First-principles data

| compound | space group | system | theory | remark | result |
|---|---|---|---|---|---|
| Sn5Ge7 | #115 | In-on-Ge substitution (site 4 of 4), 1 out of 14 | r2SCAN+SOC | - | density of states within about 0.4 eV of the Fermi energy 0.136 states/eV per atom |
| C54 TiSi2 | #70 | - | HSE06 | - | density of states within about 0.4 eV of the Fermi energy 0.284 states/eV per atom |
| Mn2Pt5Zn | #55 | - | SOGGA | - | density of states within about 0.4 eV of the Fermi energy 0.531 states/eV per atom; spin polarization near the Fermi level 48.48 %; maximum spin magnetic moment on a single atom 3.765 Bohr magnetons |
| Ruddlesden–Popper Sr3V2O7 | #139 | As-on-O substitution (site 2 of 3), 1 out of 28 | r2SCAN | doubtful: the cells may be in different spin or electronic states, so their differences needn't come from the stated change | density of states within about 0.4 eV of the Fermi energy 0.214 states/eV per atom |
| AgCu2Al4 | #166 | neutral Cu vacancy, 28-atom supercell | r2SCAN+SOC | - | density of states within about 0.4 eV of the Fermi energy 0.288 states/eV per atom |
| W4MoC5 | #187 | - | WC | - | density of states within about 0.4 eV of the Fermi energy 0.182 states/eV per atom |
| HfNbPtS6 | #156 | neutral Li interstitial defect, 36-atom supercell | HSE06+D3(BJ) | - | density of states within about 0.4 eV of the Fermi energy 0.229 states/eV per atom |
| CrPt6Au | P4/mmm | - | OFR2 | - | density of states within about 0.4 eV of the Fermi energy 1.107 states/eV per atom; spin polarization near the Fermi level 27.71 %; maximum spin magnetic moment on a single atom 2.616 Bohr magnetons |
| AuCu3 | #139 | Cd-on-Cu substitution (site 1 of 2), 1 out of 24 | HSE06 | - | density of states within about 0.4 eV of the Fermi energy 0.240 states/eV per atom |
| ZrWTi3C5 | #160 | - | SOGGA | - | density of states within about 0.4 eV of the Fermi energy 0.276 states/eV per atom |
| VSiTe | #129 | - | optB88-vdW | - | density of states within about 0.4 eV of the Fermi energy 0.607 states/eV per atom |
| MgPd2Ag | #123 | Au-on-Pd substitution, 1 out of 16 | r2SCAN+rVV10 | doubtful: the average over energy may be far from the value at the Fermi level itself, and can even change the other way | density of states within about 0.4 eV of the Fermi energy 0.298 states/eV per atom |
| Ba2YSnO6 | #225 | - | PBEsol | - | density of states within about 0.4 eV of the Fermi energy 0.774 states/eV per atom |
| Ru2PtAg | #8 | neutral Pt on the Ag site, 36-atom supercell | r2SCAN | - | density of states within about 0.4 eV of the Fermi energy 0.851 states/eV per atom |
| ZrRuPdGa | I-4m2 | neutral Ru vacancy, 32-atom cell | LDA | - | density of states within about 0.4 eV of the Fermi energy 0.424 states/eV per atom |
| Ta3V5Mo4Os4 | #215 | - | LDA | - | density of states within about 0.4 eV of the Fermi energy 0.553 states/eV per atom |